First-principles data

- TaV3Cu4 in No. 25: MS0 formation energy 0.05 eV atom⁻¹
- InBNSb in No. 156: r2SCAN+rVV10 formation energy 0.20 eV atom⁻¹
- Ti4InSnC2 in No. 187: RPA@r2SCAN formation energy -0.75 eV atom⁻¹
- MgCdZn4O6 in P3m1: HSE06 hybrid DFT formation energy -1.63 eV atom⁻¹